Simulation summary

Compound & Space group & System & Functional & Result \\
\hline
Ni$_{6}$TaGe$_{3}$Si$_{3}$ & P$\bar{6}$m2, no. 187 & - & PET-OMat-S (machine-learned potential) & softest optical mode frequency at q = 0 (negative if unstable) -93.77 cm⁻¹ \\
InGaAlN$_{3}$ (indium gallium aluminum nitride) & Cm, no. 8 & - & PET-MAD-S 1.6 (machine-learned potential) & softest optical mode frequency at q = 0 (negative if unstable) 140.4 cm⁻¹ \\
GeSiO$_{4}$ & Cmmm, no. 65 & uniaxially strained by -2% along [001] & GGA-PBEsol & softest optical mode frequency at q = 0 (negative if unstable) 167.3 cm⁻¹ \\
CsPbBr2I & P4/mmm & -0.8% uniaxial strain along [110] & GGA-PBEsol & softest optical mode frequency at q = 0 (negative if unstable) -30.73 cm⁻¹ \\
rutile hafnia & - & - & r²SCAN & softest optical mode frequency at q = 0 (negative if unstable) 96.37 cm⁻¹ \\
Mg$_{4}$TiSnO$_{8}$ (magnesium titanium tin oxide) & P2/m, no. 10 & - & GGA-PBEsol & softest optical mode frequency at q = 0 (negative if unstable) -99.73 cm⁻¹; ε$_{∞}$ (isotropic average) 3.996; isotropically averaged refractive index n(λ → ∞) 1.999 \\
Li2H & P-3m1 & - & SevenNet-0 (machine-learned potential) & softest optical mode frequency at q = 0 (negative if unstable) 229.7 cm⁻¹ \\
SnSi$_{3}$CGe$_{3}$ & Cm, no. 8 & - & PET-MAD-S 1.6 (machine-learned potential) & softest optical mode frequency at q = 0 (negative if unstable) 67.88 cm⁻¹ \\
In$_{2}$PSb & P$\bar{4}$m2, no. 115 & shear strain of +1.2% between the [100] and [001] directions & GGA-PBEsol & softest optical mode frequency at q = 0 (negative if unstable) 43.85 cm⁻¹ \\
Pt$_{2}$AuAg intermetallic & Pmm2, no. 25 & - & SevenNet-0 (machine-learned potential) & softest optical mode frequency at q = 0 (negative if unstable) 44.69 cm⁻¹ \\
ScHF$_{2}$ & P4/mmm, no. 123 & - & GGA-PBE & softest optical mode frequency at q = 0 (negative if unstable) 106.3 cm⁻¹; ε$_{∞}$ (isotropic average) 2.764 \\
CsTlF2 & P4/mmm & - & GGA-PBEsol & softest optical mode frequency at q = 0 (negative if unstable) -136.7 cm⁻¹; ε$_{∞}$ (isotropic average) 3.252; isotropically averaged refractive index n(λ → ∞) 1.803; birefringence (n$_{e}$ − n$_{o}$) -0.005 \\
tetragonal tungsten disilicide & - & -3.6% axial strain along [001] at fixed cross-section & PET-MAD-S 1.6 (machine-learned potential) & softest optical mode frequency at q = 0 (negative if unstable) 280.4 cm⁻¹ \\
Na2NCl & P-6m2 & - & PET-MAD-S 1.6 (machine-learned potential) & softest optical mode frequency at q = 0 (negative if unstable) 54.31 cm⁻¹ \\
Au$_{3}$NiSn$_{4}$ intermetallic & P$\bar{3}$m1, no. 164 & - & MACE-MPA-0 (machine-learned potential) & softest optical mode frequency at q = 0 (negative if unstable) 40.80 cm⁻¹ \\
Al$_{2}$NP & R3m, no. 160 & +2% axial strain along [1$\bar{1}$00] at fixed cross-section & PET-MAD-S 1.6 (machine-learned potential) & softest optical mode frequency at q = 0 (negative if unstable) 166.6 cm⁻¹ \\